Calculated properties

N1 Ni2 Ti6(100) (C2/m, No. 12), t_film = 10.1 Å
functional: PBEsol
DOS within ~0.2 eV of EF: 1.237 states/eV per atom